The band of the Si-H stretch of SiH bonded to two Si (one mode per cell) at the reacting site after the step Cl* + H* → HCl(g) (with both atoms from the first of two neighbouring top atoms that aren't dimerised (SiH-Cl and SiH-H); each site atom also has an outer H) on otherwise H-covered Si(001)-2×1 (2.4 nm² cell) was studied in rev-vdW-DF2 (remark: the product may have lower forms), where its harmonic frequency ω equals 2088 cm⁻¹.
Within r2SCAN+rVV10, the band of the bend of CH bonded to two C and Hf (mixed with the bend of OH bonded to Si; the 5th highest in wavenumber of 6 such; 3 modes per cell) at the reacting site after the step O-Hf(C5H5)(NMe2)2* → O-HfH(C5H5)(NMe2)* + MeN=CH2 (earlier: HfCp(NMe2)3 binds at O-H and loses NMe2 as HNMe2) on SiO$_2$(101) (α-cristobalite, 4.9 single silanols/nm²) (1.6 nm² cell) (remark: such values missed their lab check in r2SCAN+rVV10; the product may have lower forms) is found to have an ω$_{harm}$ (intensity-weighted mean) of 923 cm⁻¹.
Within r2SCAN+rVV10, a gain peak (mostly the C-F stretch of CF bonded to C and two F) in the infrared difference spectrum (after less before, reacting groups only, field normal to the surface, 20 cm-1 line width) of the step OH* + CF3COOH → O2CCF3* + H2O on hydroxyl-terminated monoclinic HfO$_2$($\bar{1}$11) with 2.3 terminal and 2.3 bridged OH per nm² (1.3 nm² cell) (remark: such values missed their lab check in r2SCAN+rVV10; the product may have lower forms) is found to have a harmonic frequency ω of 1202 cm⁻¹.
A H–vacancy defect pair (H$_{\mathrm{i}}$–V$_{\mathrm{N}}$) in wurtzite AlN (charge 0, Cs symmetry, local vibrational mode: the 2nd highest of 3, a bend or wag of H across its bonds to Al and Al) was studied in RPBE at r2SCAN's lattice, where its harmonic frequency ω equals 1135 cm⁻¹.
Within PBEsol at r2SCAN's lattice, a H–vacancy defect pair (H$_{\mathrm{i}}$–V$_{\mathrm{O}}$) in hafnon (HfSiO$_4$) (charge -1, C1 symmetry, local vibrational mode: the highest of 2) is found to have a harmonic frequency ω of 1442 cm⁻¹.
Interstitial H in 2H-WS2 [P63/mmc] (2H polytype, at the measured lattice, charge -1, Cs symmetry, local vibrational mode: the 3rd highest of 4, a bend or wag of H across its bond to S) was studied in PBEsol, where its harmonic frequency ω equals 641 cm⁻¹.
A vacancy–C defect pair (V$_{\mathrm{O}}$–C$_{\mathrm{Al}}$) in alpha-Al$_2$O$_3$ (charge +3, C1 symmetry, local vibrational mode: the 3rd highest of 3, mostly of atoms other than the defect's C) was studied in HSE06 at r2SCAN's lattice (remark: its lab check passed, but had no case like this), where its harmonic frequency ω equals 1113 cm⁻¹.
A F–C defect pair (F$_{\mathrm{C}}$–C$_{\mathrm{Si}}$) in 4H-SiC [No. 186] (4H polytype, charge 0, Cs symmetry, local vibrational mode: the only one, mostly of atoms other than the defect's C and F, in a phonon gap) was studied in RPBE at r2SCAN's lattice (remark: its lab check passed, but had no case like this), where its harmonic frequency ω equals 681 cm⁻¹.